According to HSE06, ScIrRuAs₂ (F222, No. 22) (remark: doubtful: it includes the strain energy of another functional's geometry) has an enthalpy of mixing ΔH_mix from the I4/mmm end members ScRu₂As₂ and ScIr₂As₂ of -29.68 meV atom⁻¹.